DFT results

formula, space group, system, method, remark, result
In5P4Sb, Imm2, -, HSE06, -, calculated band gap 0.63 eV
MgScPtCu, F-43m, "neutral copper-site vacancy, 32-atom supercell", PBEsol, -, density of states within about 0.4 eV of the Fermi level 0.591 states/eV per atom
Mn2Fe3Ni2, C2/m, "(100)-oriented surface, 4.9 Å thick layer", PBEsol, not the ground state, surface energy 3.12 J/m²
Ti6CoSe2, P-62m, -, r2SCAN, -, lattice constant a 6.914 Å; lattice constant c 3.350 Å; density 6.035 g/cm³; mean distance to the nearest neighbour 2.544 Å; shortest distance between two atoms 2.388 Å
NbPtSi, Pnma, "(010)-oriented surface, 3.8 Å thick layer", HISS, doubtful: it includes the strain energy of another functional's geometry, surface energy 2.50 J/m²
Pd3PtCu2Al2, Fmm2, -, PET-OMAD-S (machine-learned potential), -, volume 13.5 Å³ per atom
Ir3Si2, P-3m1, "Cu substituting for Ir (11-fold site), 1 in 18", r2SCAN, -, lattice constant a 3.977 Å; lattice constant c 5.137 Å; mean distance from the doped site to its 11 nearest neighbours 2.674 Å; change in volume per atom -0.171 %
Pt2AgGa2, P4/mbm, "(100) surface, 7.4 Å film", TASK, doubtful, work function 4.55 eV
Pt5Cu6Zn, Immm, "neutral Pt vacancy (site 2 of 3), 36-atom cell", r²SCAN+D3(BJ), "doubtful: the average over energy may be far from the value at the Fermi level itself, and can even change the other way", density of states within about 0.4 eV of the Fermi level 0.540 states/eV per atom
Nb2WReSe8, Pmm2, "neutral Se vacancy (site 3 of 4), 24-atom cell", r²SCAN+rVV10, -, largest spin moment on one atom 0.527 μB
Ag3BrI2, Imm2, "(010)-oriented surface, 6.7 Å thick layer", LDA, doubtful: it includes the strain energy of another functional's geometry, surface energy 0.17 J/m²
Cs2N3Br, P4/mbm, "(100)-oriented surface, 12.5 Å thick layer", HSE06, -, calculated band gap 4.85 eV
GaAlN2, Pna21, "(100) surface, 8.2 Å film", LAK, -, calculated band gap 2.66 eV
La3Cu2Sn2, Immm, -, r²SCAN+D3(BJ)-ATM, -, density of states within about 0.2 eV of the Fermi level 0.649 states/eV per atom; spin polarisation near the Fermi level 34.92 %; largest spin moment on one atom 0.163 μB
MgYPdAg, F-43m, "(110)-oriented surface, 12.0 Å thick layer", r2SCAN, -, calculated band gap 0.00 eV
Ca3Pt6B2Si, C2/m, "neutral boron self-interstitial, 36-atom supercell", r2SCAN, -, largest shift of a host atom 0.660 Å
ordered In0.4Al0.6P0.8Sb0.2, Cm, "(010)-oriented surface, 4.1 Å thick layer", r²SCAN+SOC, doubtful: it includes the strain energy of another functional's geometry, surface energy 0.60 J/m²
CoPtSi, F-43m, "neutral antisite silicon on the platinum sublattice, 24-atom supercell, referenced to the pure elements", MS-B86bl, -, formation energy 1.60 eV
SnS2, I41/amd, "Na substituting for Sn, 1 in 8", MACE-MPA-0 (machine-learned potential), -, substitution energy 0.95 eV
Sr2P2O7, C2/m, -, HSE12s, -, mean electron effective mass 0.51 electron masses
Mg2SeI2, -, "tellurium dopant on a selenium site in a sheet, 1 of 7 replaced", WC, -, electron affinity 3.48 eV
ordered CuIn0.5Al0.5O2, Imm2, "magnesium dopant on an aluminum site, 1 of 4 replaced", PBEsol+U, -, net spin moment of the cell 1 μB; largest spin moment on one atom 0.133 μB
Cs2Li3GaO4, Ibam, "neutral lithium-site vacancy (site 1 of 2), 40-atom supercell, referenced to the pure elements", r2SCAN, -, formation energy 4.31 eV
CoAg3Al3, R3m, "(11-20)-oriented surface, 7.1 Å thick layer", r2SCAN, "doubtful: the cells may differ in a second way, such as a distortion that only some of them made, so their differences needn't come from the stated change", density of states within about 0.2 eV of the Fermi level 0.337 states/eV per atom; spin polarisation near the Fermi level -16.34 %
Mn2Pd9Al, P4/mmm, "neutral palladium-site vacancy (site 3 of 4), 48-atom supercell", PBEsol, -, density of states within about 0.4 eV of the Fermi level 0.844 states/eV per atom; spin polarisation near the Fermi level 8.51 %; net spin moment of the cell 33.94 μB; largest spin moment on one atom 3.892 μB
ordered Mo2.5W0.5Si, P-4m2, -, PBEsol, -, bulk modulus 273 GPa
GaAl2PSb2, Imm2, "(100)-oriented surface, 6.3 Å thick layer", vdW-DF2, -, electron affinity 4.70 eV
BaRhSbO6, P312, -, PBEsol+DMFT, -, largest lasting moment of a d shell in the paramagnet 1.342 μB; largest instantaneous moment of a d shell 1.851 μB
SrCaPd2Ag2, Imm2, -, WC, -, density of states within about 0.4 eV of the Fermi level 0.330 states/eV per atom; energy of mixing from CaPdAg and SrPdAg in the Imma structure 3.611 meV/atom
LaYGa2O6, R32, -, PBEsol, -, mean electron effective mass 0.51 electron masses
alpha-La2W2O9, -, -, HSE06, -, calculated widest gap near the Fermi level 4.634 eV; calculated gap between filled and empty levels 4.634 eV
FeTaTe3, P21/m, "2D sheet, 2 monolayers", BEEF-vdW, doubtful, spin polarisation near the Fermi level 1.33 %